DFT results

a-In-Ga-O (cation ratio In:Ga = 1:2), In atom (with a share of the trapped electrons; neighbours O at 2.11, 2.12, 2.24 and 2.24 Å; nearest metal Ga at 2.64 Å; 1.62 Å from the defect) at an O vacancy (charge 0; the missing O was bonded to 2 In and 1 Ga; nearest metals In at 1.6 Å, Ga at 1.8 Å, In at 2.7 Å, Ga at 3.0 Å and Ga at 3.3 Å)
functional: r2SCAN
remark: not checked against measurements; a learned potential made the glass; with the core hole its sign may differ
initial-state In 1s core-level binding energy shift relative to the In average in the defect-free film: 0.02 eV
initial-state indium 1s core-electron binding energy minus that of the same atom without the defect: 0.20 eV